crystal  symmetry  system  method  calculated band gap [eV]
C8H7BrO2Ru  P-1  external pressure of 2 GPa  HSEsol  3.64
ZrP2O6Cl2  P-3m1  -  DFT (LDA)  4.09
BiOsBa2O6  R-3  -  HSE12s  2.18
AlAgRu3Mo3  Pmm2  -  TM  0.00